{"formula": "tetragonal Pt2Ir13Sc5", "sg": "P4/mmm, tetragonal", "xc": "DFT (r2SCAN)", "density [g/cc]": 17.09, "decomposition energy (negative if stable) [meV atom⁻¹]": 7, "E_coh [eV atom⁻¹]": 6.92, "density of states at the Fermi level [per eV per atom]": 0.99}
{"formula": "orthorhombic Cu2Lu", "sg": "Imma, orthorhombic", "xc": "DFT (PBE)", "density [g/cc]": 9.76, "decomposition energy (negative if stable) [meV atom⁻¹]": -38, "E_coh [eV atom⁻¹]": 4.01, "density of states at the Fermi level [per eV per atom]": 0.53}
{"formula": "hexagonal GaCoU", "sg": "P-62m, hexagonal", "xc": "DFT (r2SCAN)", "density [g/cc]": 12.20, "decomposition energy (negative if stable) [meV atom⁻¹]": -62, "E_coh [eV atom⁻¹]": 4.67, "density of states at the Fermi level [per eV per atom]": 0.68, "measured": "density = 11.96 g/cm³ (300 K)"}
{"formula": "hexagonal plumbous chloride (PbCl2)", "sg": "P-62m, hexagonal", "xc": "r²SCAN+rVV10", "density [g/cc]": 6.15, "decomposition energy (negative if stable) [meV atom⁻¹]": 19, "E_coh [eV atom⁻¹]": 3.35, "measured": "PbCl2 (Pnma): cohesive energy = 2.74 eV per atom (heats of formation); PbCl2 (cotunnite, Pnma): density = 5.8 g/cm³"}
{"formula": "tetragonal UEu2CaN4", "sg": "I4/mmm, tetragonal", "xc": "DFT (r2SCAN)", "density [g/cc]": 8.42, "E_coh [eV atom⁻¹]": 5.35, "density of states at the Fermi level [per eV per atom]": 1.26}
{"formula": "orthorhombic BeNaN", "sg": "Pnma, orthorhombic", "xc": "DFT (r2SCAN)", "density [g/cc]": 2.41, "decomposition energy (negative if stable) [meV atom⁻¹]": 143, "E_coh [eV atom⁻¹]": 3.82}
{"formula": "monoclinic NiScYbSi2", "sg": "C2/m, monoclinic", "xc": "DFT (r2SCAN)", "density [g/cc]": 6.40, "decomposition energy (negative if stable) [meV atom⁻¹]": 48, "E_coh [eV atom⁻¹]": 4.80, "density of states at the Fermi level [per eV per atom]": 0.62}
{"formula": "monoclinic Sr3BrCl2F3", "sg": "C2/m, monoclinic", "xc": "DFT (PBE)", "density [g/cc]": 4.10, "decomposition energy (negative if stable) [meV atom⁻¹]": 5, "E_coh [eV atom⁻¹]": 4.59}